DFT results

With HSE06 on r2SCAN+rVV10 geometries, we obtain for a free-standing (001) film of 6 cation layers cut from tetragonal (P42/nmc) ZrO2 (indexed on a 3.6 × 3.6 × 5.2 Å cell, with 4 H2O taken up on each face per 26 Å² cell) (remark: not checked against measurements) an energy of the crystal that it was cut from relative to the bulk monoclinic (P21/c) phase of 95.3 meV per cation. With one-shot HSE06 on r2SCAN+rVV10 orbitals and geometries, we obtain for a free-standing (001) film of 4 cation layers cut from polar orthorhombic (Pca21) Hf0.5Zr0.5O2 (polar axis c, Hf and Zr in alternate planes, with 2 H2O taken up on each face per 26 Å² cell, faces named by its polarization as cut) (remark: not checked against measurements) an energy of the crystal that it was cut from relative to the bulk monoclinic (P21/c) phase of 66.7 meV per cation.